DFT results

At the DFT-r2SCAN level, Nb on C's site in C (space group Fd-3m) (charge +1) (remark: such values missed their lab check) shows a C 1s ΔBE (initial state, defective minus perfect crystal, 3-atom average at 1.8 Å from the defect center) of -0.14 eV, an initial-state C 1s core-level shift ΔEB with respect to the perfect crystal for the atom at 2.1 Å from the defect centre of -0.61 eV, a C 1s ΔBE (initial state, defective minus perfect crystal, 3-atom average at 2.2 Å from the defect center) of 1.69 eV, a C 1s ΔBE (initial state, defective minus perfect crystal, 3-atom average at 2.5 Å from the defect center) of 1.57 eV, a C 1s ΔBE (initial state, defective minus perfect crystal, 5-atom average at 2.7 Å from the defect center) of 0.85 eV and a C 1s ΔBE (initial state, defective minus perfect crystal, 2-atom average at 3.6 Å from the defect center) of 1.00 eV.
At the DFT-r2SCAN level, B on Si's site next to interstitial C in 4H-SiC (space group P63mc) (4H polytype, charge -1, on the Si site with 4 C at 1.88 to 1.89 Å) (remark: such values missed their lab check) shows an initial-state C 1s core-level shift ΔEB with respect to the perfect crystal for the atom at 0.7 Å from the defect centre of -0.30 eV, an initial-state ΔEB(C 1s), defective minus perfect crystal, for a single atom 1.9 Å from the defect centre (lower signed value of 2 site types there) of -0.77 eV, an initial-state ΔEB(C 1s) w.r.t. perfect crystal (avg. of 2 atoms at r = 1.9 Å from defect center, higher-valued of 2 site types at this r) of 0.02 eV, an initial-state C 1s core-level shift ΔEB with respect to the perfect crystal for the atom at 2.1 Å from the defect centre of -0.23 eV, an initial-state Si 2p core-level shift ΔEB with respect to the perfect crystal for the atom at 2.6 Å from the defect centre of -0.35 eV and a Si 2p ΔBE (initial state, defective minus perfect crystal, 2-atom average at 2.9 Å from the defect center) of -0.56 eV.